| crystal | symmetry | case | method | remark | isotropic ²⁹Si hyperfine coupling a [MHz] | axial ²⁹Si hyperfine coupling b (A∥ = a + 2b) [MHz] |
|---|---|---|---|---|---|---|
| 4H-carborundum | P63mc | O_i-Si_C associate, 4H polytype, charge +1, spin 1/2, on the quasi-cubic site of C, about C1 symmetry, nucleus: Si with 3 C at 1.85 to 1.90 Å, 1 O at 1.96 Å and 1 Si at 2.28 Å, 2.28 Å from the atom with the most spin | DD-PBE0 on HSE06 geometries | this charge is never the stable one; the isotropic part lacks core polarization | -45.1 | -23.5 |